Computed values

α-cristobalite SiO2(101) with 4.9 single silanols per nm², adsorbed product of the step O-Hf(NEtMe)3* + O3 → O-Hf(NEtMe)2(NMeCHMe-OOOH)* (earlier: Hf(NEtMe)4 binds at O-H and loses NEtMe as HNEtMe), coverage 0.61 per nm²
functional: r2SCAN on r2SCAN+rVV10 geometries
remark: the product may have lower forms
shift of the vacuum level by the adsorbate (relative to the adsorbate-free surface): -0.43 eV